| Formula | Space group | Functional | Result |
|---|---|---|---|
| monoclinic Ba4BiAsI2 | No. 10 | r²SCAN+rVV10 | effective mass m_n* for electrons 9° away from [101] 0.40 mₑ; electron effective mass along b 0.41 mₑ; effective mass m_n* for electrons 10° away from [10−1] 0.48 mₑ |
| Ca6MnN5 | P63/mcm | DFT (r2SCAN) | m_e* in the ab plane 2.5 mₑ; electron effective mass along c 9.6 mₑ |